When the reaction BH3(g) → BH2* + H* (dissociative adsorption) at the two atoms of one dimer (bare Si and bare Si) on clean Ge(001)-2×1 terminated by a monolayer of Si (2.56 nm² surface cell) is calculated with r2SCAN+rVV10 (remark: the saddle covers only a later part of the step), the zero-point correction to the activation barrier (from the start of the path) is -0.04 eV and the zero-point correction to the transition-state energy (relative to the separated reactants) is 0.05 eV. We ran r2SCAN+rVV10 on the reaction O-InMe2* + O3 → O-InMe(OOOMe)* (oxidant's insertion; following O-H* + InMe3 → O-InMe2* + CH4; the grafted In is bonded to one O and one OH of the surface) on α-cristobalite SiO$_2$(101) surface with a single-silanol density of 4.9 nm⁻² (1.63 nm² surface cell) (remark: the surface has already gained unpaired spins) and found that its zero-point correction to the activation barrier (from the adsorbed state) is 0.00 eV and its zero-point correction to the adsorption energy before reaction is -0.03 eV. When the etch step *HfCl + HCl(g) → *HfCl-Cl + H (on 1 O) (HCl splitting its H-Cl bond; once the site has reacted with 1 HCl) on bare monoclinic HfO2(001) (1.06 nm² cell) is calculated with r2SCAN+rVV10 (remark: the surface is metastable, as it has a lower form), the zero-point correction to the activation barrier (from the adsorbed state) is -0.04 eV, the zero-point correction to the transition-state energy (relative to the separated reactants) is 0.01 eV, the zero-point correction to the adsorption energy before reaction is 0.05 eV and the zero-point correction to the reaction energy (from the separated reactants to the product) is 0.15 eV. We ran r2SCAN+rVV10 on the reaction SiH4(g) → SiH3* + H* (dissociative adsorption) at the two atoms of one dimer (bare Si and bare Si) on clean Si(001)-2×1, strained by −1.5% in its plane (2.29 nm² cell) and found that its zero-point correction to the activation barrier (from the adsorbed state) is -0.02 eV, its zero-point correction to the transition-state energy (relative to the separated reactants) is 0.02 eV, its zero-point correction to the adsorption energy before reaction is 0.04 eV and its zero-point correction to the reaction energy (from the separated reactants to the product) is 0.06 eV. We ran r2SCAN+rVV10 on the reaction Pt(MeCp)Me3 → Pt(MeCp)Me2* + Me* (dissociative adsorption) on 0.25 ML O(hcp)/Ru(0001) in the (2×2) phase (1.01 nm² surface cell) and found that its zero-point correction to the activation barrier (from the adsorbed state) is -0.10 eV, its zero-point correction to the transition-state energy (relative to the separated reactants) is -0.10 eV, its zero-point correction to the adsorption energy before reaction is 0.00 eV and its zero-point correction to the reaction energy (from the separated reactants to the product) is -0.05 eV. We ran r2SCAN+rVV10 on the ligand transfer F* + AlCl(CH3)2 → Cl* + AlF(CH3)2, which hands Cl to a top Al atom (originally bonded to 3 O and 3 F) on fluorinated α-Al2O3(0001), with 15.3 F per nm² (1.37 nm² cell) and found that its zero-point correction to the activation barrier (from the adsorbed state) is 0.00 eV, its zero-point correction to the transition-state energy (relative to the separated reactants) is 0.03 eV and its zero-point correction to the adsorption energy before reaction is 0.03 eV. We ran r2SCAN+rVV10 on the ligand transfer F* + BBr3 → Br* + BFBr2, which hands Br to a top Zn atom (originally bonded to 4 F and 1 O) on fluorinated wurtzite ZnO(10$\bar{1}$0) with 11.9 F/nm² (1.34 nm² surface cell) (remark: the surface is metastable, as it has a lower form) and found that its zero-point correction to the activation barrier (from the adsorbed state) is -0.05 eV, its zero-point correction to the transition-state energy (relative to the separated reactants) is 0.00 eV, its zero-point correction to the adsorption energy before reaction is 0.03 eV and its zero-point correction to the reaction energy (from the separated reactants to the separated products) is 0.02 eV. When the etch step *Mg + *OH + HBr(g) → *Mg-Br + H2O(g) (HBr turning OH into H2O; once the site has reacted with 1 HBr) on clean (100) facet of MgO (1.41 nm² surface cell) is calculated with r2SCAN+rVV10, the zero-point correction to the activation barrier (from the adsorbed state) is -0.05 eV, the zero-point correction to the transition-state energy (relative to the separated reactants) is -0.03 eV, the zero-point correction to the adsorption energy before reaction is 0.02 eV and the zero-point correction to the reaction energy (from the separated reactants to the separated products) is 0.07 eV. When the reaction MoO2Cl2 → MoO2Cl* + Cl* (dissociative adsorption) on unpassivated InP(110) surface (1.47 nm² surface cell) is calculated with r2SCAN+rVV10, the zero-point correction to the activation barrier (from the adsorbed state) is 0.00 eV, the zero-point correction to the transition-state energy (relative to the separated reactants) is 0.01 eV, the zero-point correction to the adsorption energy before reaction is 0.02 eV and the zero-point correction to the reaction energy (from the separated reactants to the product) is 0.01 eV. When the reaction In (second layer) + Ge (top layer) → In (top layer) + Ge (second layer) (direct exchange between the top two layers; the two bonded atoms swap places directly, with no adatom or vacancy to help) on clean Ge(001)-(2×1) (2.56 nm² surface cell) is calculated with r2SCAN+rVV10, the zero-point correction to the activation barrier (from an intermediate) is -0.02 eV and the zero-point correction to the reaction energy is 0.00 eV. We ran r2SCAN+rVV10 on the reaction N-MoF5* + N2H4 → N-MoF4(NHNH2)* + HF (co-reactant's ligand exchange; following N-H* + MoF6 → N-MoF5* + HF; the grafted Mo is bonded to one N of the surface; one surface proton has also moved) on β-Si$_3$N$_4$(0001) bearing 6.0 NH$_2$ groups and 6.0 NH groups per nm² (1.50 nm² surface cell) (remark: the saddle covers only a later part of the step) and found that its zero-point correction to the activation barrier (from the adsorbed state) is -0.14 eV and its zero-point correction to the transition-state energy (relative to the separated reactants) is -0.01 eV. We ran r2SCAN+rVV10 on the reaction O-H* + SiCl4 → O-SiCl3* + HCl (first ligand exchange) on a-InGaZnO$_4$ slab with a surface OH concentration of 6.9 per nm² (1.16 nm² supercell) (remark: one patch of a glass that a learned potential made) and found that its zero-point correction to the activation barrier (from the adsorbed state) is -0.03 eV, its zero-point correction to the transition-state energy (relative to the separated reactants) is 0.02 eV, its zero-point correction to the adsorption energy before reaction is 0.05 eV and its zero-point correction to the reaction energy (from the separated reactants to the separated products) is -0.09 eV. When the reaction H2O(g) → OH* + H* (dissociative adsorption) at the two atoms of one dimer (bare Ge and bare Ge) on clean Ge(001)-(2×1) (2.56 nm² surface cell) is calculated with r2SCAN+rVV10, the zero-point correction to the activation barrier (from the adsorbed state) is -0.16 eV, the zero-point correction to the transition-state energy (relative to the separated reactants) is -0.07 eV, the zero-point correction to the adsorption energy before reaction is 0.09 eV and the zero-point correction to the reaction energy (from the separated reactants to the product) is -0.01 eV. When the reaction OH* + CF3COOH → O2CCF3* + H2O (surface group's replacement) on hydroxylated rutile SnO$_2$(110) at terminal and bridging OH coverages of 4.7 and 4.7 per nm² (1.29 nm² surface cell) is calculated with r2SCAN+rVV10 (remark: sensitive to the slab's thickness), the zero-point correction to the activation barrier (from the adsorbed state) is 0.00 eV, the zero-point correction to the transition-state energy (relative to the separated reactants) is 0.02 eV, the zero-point correction to the adsorption energy before reaction is 0.02 eV and the zero-point correction to the reaction energy (from the separated reactants to the separated products) is -0.09 eV. We ran r2SCAN+rVV10 on the reaction Al(CH3)3(g) + H* → Al(CH3)2* + CH4(g) (exchange with a surface group; the two bonds swap partners) at a surface Si atom on 4H-SiC(0001):H (0.98 nm² surface cell) and found that its zero-point correction to the activation barrier (from the adsorbed state) is 0.01 eV, its zero-point correction to the transition-state energy (relative to the separated reactants) is 0.04 eV, its zero-point correction to the adsorption energy before reaction is 0.02 eV and its zero-point correction to the reaction energy (from the separated reactants to the separated products) is 0.08 eV. We ran r2SCAN+rVV10 on the reaction SiH2* → SiH* + H* (decomposition of an adsorbed fragment; the group's H moves to a surface Si atom that is bonded to its site) bridging neighbouring atoms of two dimers in one row (Si and Si) on otherwise clean Si(001)-2×1 with one P atom occupying the closest equivalent top site that is not bonded to the site (2.36 nm² surface cell) and found that its zero-point correction to the activation barrier is -0.10 eV.